Simulation summary

According to DFT (r2SCAN), Al on Ga's site next to Sc on Ga's site in wurtzite GaN (space group P63mc) has an E(d = 4.5 Å) − E(nearest pair) for q = 0 (lowest found) of 0.03 eV.

At the DFT (r2SCAN) level, an aluminum–hafnium defect pair (AlZr–HfZr) in monoclinic ZrO$_2$ (space group P2$_1$/c, monoclinic) shows an E(d = 4.56 Å) − E(nearest pair) for q = -1 (lowest found) of 0.01 eV.

At the DFT (r2SCAN) level, a carbon–fluorine defect pair (CS–FS) in molybdenite (MoS$_2$) (space group P6$_3$/mmc, hexagonal) shows an E(d = 4.44 Å) − E(nearest pair) for q = -1 (lowest found) of 0.53 eV.

At the DFT (r2SCAN) level, Ca on Hf's site next to Zr on Hf's site in monoclinic HfO2 (space group P21/c) shows an E(d = 4.54 Å) − E(nearest pair) for q = -2 (lowest found) of 0.02 eV.

According to DFT (r2SCAN), a lithium–magnesium defect pair (LiZn–MgZn) in zincite (ZnO) has an E(d = 4.56 Å) − E(nearest pair) for q = -1 (lowest found) of -0.01 eV.

At the DFT (r2SCAN) level, a tin–tellurium defect pair (SnSi–TeSi) in diamond cubic Si (space group Fd-3m, cubic) shows an E(d = 3.85 Å) − E(nearest pair) for q = +2 (lowest found) of 0.21 eV, an E(d = 4.52 Å) − E(nearest pair) for q = +2 (lowest found) of 0.18 eV and an E(d = 5.45 Å) − E(nearest pair) for q = +2 (lowest found) of 0.20 eV.

At the DFT (r2SCAN) level, a gallium–gallium defect pair (GaMg–GaMg) in periclase (MgO) shows an E(d = 4.21 Å) − E(nearest pair) for q = +2 (lowest found) of -0.02 eV.

According to DFT (r2SCAN), a hafnium–silicon defect pair (HfIn–SiIn) in bixbyite In$_2$O$_3$ has an E(d = 5.08 Å) − E(nearest pair) for q = +2 (lowest found) of 0.24 eV and an E(d = 5.13 Å) − E(nearest pair) for q = +2 (lowest found) of 0.23 eV.

According to DFT (r2SCAN), a germanium–silicon defect pair (GeGa–SiGa) in β-Ga$_2$O$_3$ has an E(d = 4.34 Å) − E(nearest pair) for q = +2 (lowest found) of -0.12 eV.

At the DFT (r2SCAN) level, an aluminum–aluminum defect pair (AlSi–AlSi) in beta-Si$_3$N$_4$ (space group P6$_3$/m, hexagonal) shows an E(d = 3.89 Å) − E(nearest pair) for q = -2 (lowest found) of -0.34 eV.

According to DFT (r2SCAN), a silicon–zinc defect pair (SiAl–ZnAl) in wurtzite AlN has an E(d = 4.37 Å) − E(nearest pair) for q = 0 (lowest found) of 0.24 eV.

At the DFT (r2SCAN) level, a calcium–chlorine defect pair (CaAl–ClO) in α-Al$_2$O$_3$ (space group R-3c, rhombohedral) shows an E(d = 3.22 Å) − E(nearest pair) for q = 0 (lowest found) of 0.39 eV, an E(d = 3.43 Å) − E(nearest pair) for q = 0 (lowest found) of 0.30 eV, an E(d = 3.56 Å) − E(nearest pair) for q = 0 (lowest found) of 0.60 eV, an E(d = 3.86 Å) − E(nearest pair) for q = 0 (lowest found) of 0.51 eV, an E(d = 4.16 Å) − E(nearest pair) for q = 0 (lowest found) of 0.64 eV and an E(d = 4.33 Å) − E(nearest pair) for q = 0 (lowest found) of 0.79 eV.

According to DFT (r2SCAN), a carbon–zinc defect pair (CP–ZnIn) in ZB InP has an E(d = 4.9 Å) − E(nearest pair) for q = -2 (lowest found) of -0.31 eV.

At the DFT (r2SCAN) level, As on Si's site next to O on C's site in 4H-SiC (space group P63mc) shows an E(d = 3.61 Å) − E(nearest pair) for q = +3 (lowest found) of -0.81 eV.

At the DFT (r2SCAN) level, a nitrogen–yttrium defect pair (NO–YHf) in zircon-type HfSiO$_4$ shows an E(d = 4.04 Å) − E(nearest pair) for q = -2 (lowest found) of -0.45 eV, an E(d = 4.24 Å) − E(nearest pair) for q = -2 (lowest found) of -0.39 eV, an E(d = 4.35 Å) − E(nearest pair) for q = -2 (lowest found) of -0.45 eV, an E(d = 4.53 Å) − E(nearest pair) for q = -2 (lowest found) of -0.31 eV and an E(d = 4.89 Å) − E(nearest pair) for q = -2 (lowest found) of -0.40 eV.

According to DFT (r2SCAN), Cl on Te's site next to a vacancy of Zn in ZnTe (space group F-43m) has an E(d = 5.07 Å) − E(nearest pair) for q = -1 (lowest found) of 0.50 eV.

At the DFT (r2SCAN) level, an antimony–zinc defect pair (SbSn–ZnSn) in tetragonal rutile SnO$_2$ shows an E(d = 4.76 Å) − E(nearest pair) for q = -1 (lowest found) of 0.42 eV.

According to DFT (r2SCAN), a lanthanum–oxygen defect pair (LaCa–OF) in α-CaF$_2$ has an E(d = 4.51 Å) − E(nearest pair) for q = 0 (lowest found) of 0.77 eV.

At the DFT (r2SCAN) level, a beryllium–tin defect pair (BeC–SnC) in cubic diamond (C) shows an E(d = 2.52 Å) − E(nearest pair) for q = -2 (lowest found) of -1.76 eV, an E(d = 2.95 Å) − E(nearest pair) for q = -2 (lowest found) of -1.71 eV and an E(d = 3.56 Å) − E(nearest pair) for q = -2 (lowest found) of -1.27 eV.

According to DFT (r2SCAN), an arsenic–indium defect pair (AsGa–InGa) in zinc-blende GaAs (space group F-43m, cubic) has an E(d = 5.67 Å) − E(nearest pair) for q = +2 (lowest found) of 0.01 eV.